We ran DFT-HSE06 on interstitial O near the interface of SiO2 on GaN(1-100) (5.4 Å into the GaN from interface 1, bonded to 4 Ga at charge +2, bonded to 1 Ga + 1 N at charge 0) (remark: one site in one model; includes a wider rearrangement of the stack; the defect moves or rebonds away from this site; this method missed its lab check; includes rebonding) and found that its position of the vertical +2 → +1 level above the top of the valence band of GaN is 2.18 eV, its ionic relaxation energy in charge state +1 after a vertical transition from charge state +2 is 0.97 eV, its position of the vertical +1 → +2 level above the top of the valence band of GaN is 0.10 eV, its ionic relaxation energy in charge state +2 after a vertical transition from charge state +1 is 1.11 eV and its configuration coordinate displacement ΔQ for the +2/+1 transition is 3.0 amu^½ Å.